Computed values

a Si vacancy near the HfO₂/Si(001) interface (0.3 Å into the Si from interface 1, the upper (001) face of Si against HfO2, at a site bonded to 2 O + 2 Si) was studied in hybrid DFT (HSE06) (remark: one site in one model; this method missed its lab check), where its isotropic 29Si hyperfine splitting constant of the atom bearing the most spin density, in the -1 charge state equals -224.9 MHz.
Within hybrid DFT (HSE06), an ordinary Si–Si bond with additional H in the vicinity of the interface of SiO₂ with (001) silicon (model 2) (1.9 Å deep in Si, measured from interface 1) (remark: one site in one model; the passivant doesn't stay bonded at the defect; the defect moves or rebonds away from this site; this method missed its lab check) is found to have an isotropic 29Si hyperfine splitting constant of the atom bearing the most spin density, in the 0 charge state of -252.8 MHz.
Within hybrid DFT (HSE06), an O vacancy near the interface of HfO2/SiO2 on Si(001) (2.1 Å into the amorphous SiO2 from interface 2, the first interface of SiO2 with HfO2, at a site bonded to 2 Si) (remark: one site in one model; this method missed its lab check) is found to have an isotropic 29Si hyperfine splitting constant of the atom bearing the most spin density, in the +1 charge state of -1047.3 MHz.
a C vacancy near the SiO₂/4H-SiC interface, with SiO₂ on both polar faces (3.1 Å into 4H-SiC from interface 2 (C face, (0001̄), 4H-SiC/SiO₂), site bonded to 4 Si) was studied in hybrid DFT (HSE06) (remark: one site in one model; this method missed its lab check), where its isotropic 29Si hyperfine splitting constant of the atom bearing the most spin density, in the +1 charge state equals -290.9 MHz.
V_N defect in the interface region of Si₄O₅N₂ on Si(001) (3.7 Å from interface 2 in a-Si₄O₅N₂, coordinated by 3 Si) was studied in hybrid DFT (HSE06) (remark: one site in one model; this method missed its lab check), where its isotropic 29Si hyperfine splitting constant of the atom bearing the most spin density, in the 0 charge state equals -763.7 MHz.
Within hybrid DFT (HSE06), V_N near the interface of SiO₂ and Si₃N₄, with SiO₂ on top (1.8 Å from interface 1 in a-Si₃N₄, coordinated by 3 Si) (remark: one site in one model; the defect moves or rebonds away from this site; this method missed its lab check) is found to have an isotropic 29Si hyperfine splitting constant of the atom bearing the most spin density, in the 0 charge state of -263.2 MHz.